First-principles data

At the LAK on r²SCAN geometries level, Si3Ge:In (P-4m2, [In] = 7.5×10²⁰ cm⁻³, 6.25% of Ge sites) (ordered alloy, periodic array of neutral dopants, at the undoped r2SCAN lattice, no spin-orbit coupling) (remark: not checked against measurements) shows a VBM position above EF of 0.247 eV and a conduction band edge energy measured from the Fermi level of 1.065 eV.
At the rev-vdW-DF2 level, the reaction Ir(acac)(CO)2* → Ir(acac)(CO)* + CO* on Ir(111) precovered with 1.2 acac per nm² (1.61 nm² cell, acac: acetylacetonate) (remark: this method missed its lab check on clean surfaces' barriers) shows a forward activation barrier from the adsorbed reactant of 0.53 eV, a transition-state energy relative to the gas-phase reactant of -2.21 eV and a change in transition-state energy from the clean surface, with both energies relative to the gas of 0.35 eV.
According to PBE0-D3(BJ)//ωB97X-D3(BJ), the gas-phase dissociation AlEtCl → AlCl + C2H5 (remark: not checked against measurements) has a BDE at 0 K of 1.32 eV.
At the r²SCAN+rVV10 level, wurtzite AlN co-doped with Ca (8.33% of cation sites) and Ti (8.33% of cation sites) ((0001) film at -1% biaxial strain, one quasi-random Al40Ca4Ti4N48 cell, single domain) shows a clamped-ion e33 of -0.55 C/m2, an internal-strain contribution to the piezoelectric constant e33 of 2.00 C/m2 and a C33 (clamped-ion) of 438 GPa.